Calculated properties

When trigonal Mg2Pt2Ga (P-3m1) is calculated with r2SCAN meta-GGA, the density is 9.59 g/cm³, the energy above competing phases is 95 meV/atom, the cohesive energy is 4.27 eV/atom and the states at Fermi level is 0.41 per eV per atom.

We ran r2SCAN meta-GGA on KMnF4 (P21/c) and found that its volume is 14 Å³ per atom.

We ran r2SCAN meta-GGA on cubic Co16Si15P (Fm-3m) and found that its largest atomic moment is 0.99 μB, its magnetisation is 0.51 T, its size of the spin polarisation at Fermi level is 33 % and its lead of parallel spins over the best other order is 64 meV per magnetic atom.

We ran the study of a defect (r2SCAN, against HSE06's band edges) on the point defect Li(i) in orthorhombic SrZn2O3 (Immm) and found that its defect's formation energy in mid-gap, under the growth that favours it is 1.15 eV and its interstitial's formation energy in mid-gap, from its element is -0.24 eV.

We ran r2SCAN meta-GGA on hexagonal Ti2VNi12Al (P-6m2) and found that its net moment is 0.0 μB per atom.

When Cu2GeSe2S (Cc) is calculated with r2SCAN+rVV10, the volume is 20 Å³ per atom.

We ran r2SCAN meta-GGA on cubic Cu2MnSn (Fm-3m) and found that its energy of formation is 0.0 eV per atom.

When monoclinic Pr2NiIr (P21/m) is calculated with r2SCAN meta-GGA, the shear modulus is 25 GPa and the Young's modulus is 67 GPa.

When monoclinic Rb2Te5 (C2/m) is calculated with HSE06 hybrid DFT, the calculated band gap is 0.8 eV.

When the point defect Vac(Nb) (q = 0) in monoclinic HfNbO4 (C2/m) is calculated with r2SCAN meta-GGA, the change of the net moment by a vacancy is 1 μB.

We ran r2SCAN meta-GGA on a neutral O vacancy in AlNbO4 (I41md) (O-rich) and found that its defect formation energy is 6.1 eV.

We ran r2SCAN meta-GGA on GdFeO3-type TmVO3 and found that its bulk modulus is 207 GPa.